[WC] Sc4SiGe3O14 (R-3m) (remark: doubtful: it includes the strain energy of another functional's geometry): energy of mixing from Sc2Si2O7 and Sc2Ge2O7 in the Fd-3m structure = 1.764 meV/atom
[HSE06] Sc4Si3GeO14 (R-3m) (remark: doubtful: it includes the strain energy of another functional's geometry): energy of mixing from Sc2Si2O7 and Sc2Ge2O7 in the Fd-3m structure = 1.620 meV/atom
[PBEsol] orthorhombic Sc2SiGeO7 (Imma) (remark: doubtful: the cell and its end members may not have kept one structure): energy of mixing from Sc2Si2O7 and Sc2Ge2O7 in the Fd-3m structure = 2.379 meV/atom